DFT results

Compound & Case & Method & Remark & Result \\
\hline
low-density non-crystalline InGaZnO$_{4}$ (mass density 5.53 g/cm³) & Ga atom (bonded to 4 O; 3.10 Å from the defect) at interstitial H (charge -1; as a hydroxyl; nearest metals In at 2.6 Å, Ga at 2.6 Å, Ga at 3.1 Å, In at 3.3 Å and Ga at 3.4 Å) & LAK on r²SCAN geometries & such values missed their lab check; a learned potential made the glass; metals trap two of the electrons, and in HSE06 such forms are almost never as stable as charge +1 & ⁷¹Ga NMR quadrupolar coupling parameter C_Q 24.9 MHz \\
amorphous oxide of In and Ga in the atomic ratio 1:2 & Ga atom (bonded to 6 O at 1.87 to 2.13 Å), quenched structure 2, no defects & LAK on r²SCAN geometries & such values missed their lab check; a learned potential made the glass & ⁷¹Ga NMR quadrupolar coupling parameter C_Q -25.1 MHz \\
amorphous Ga$_{2}$O$_{3}$ & Ga atom (bonded to 4 O; 2.54 Å from the defect) at interstitial H (charge -1; as H on metal; nearest metals Ga at 1.6 Å, Ga at 2.5 Å, Ga at 2.6 Å, Ga at 2.8 Å and Ga at 3.7 Å) & DFT (r2SCAN) & such values missed their lab check; a learned potential made the glass; usually not the lowest form at this charge; includes a lasting rearrangement of the glass & ⁷¹Ga NMR quadrupolar coupling parameter C_Q 20.4 MHz; quadrupolar asymmetry parameter η$_{Q}$ 0.33 \\
amorphous In-Ga-Zn oxide (In:Ga:Zn = 1:3:2) & Ga atom (bonded to 4 O; 3.56 Å from the defect) (the lower in coupling of 2 such) at an O vacancy holding one H (charge -1; as H on metal; the missing O was bonded to 3 Ga; nearest metals Ga at 1.6 Å, Ga at 1.8 Å, Ga at 2.1 Å, Ga at 3.4 Å and Ga at 3.6 Å) & HSE06 on r²SCAN geometries & such values missed their lab check; a learned potential made the glass; metals trap two of the electrons, and in HSE06 such forms are almost never as stable as charge +1 & ⁷¹Ga NMR quadrupolar coupling parameter C_Q 15.4 MHz \\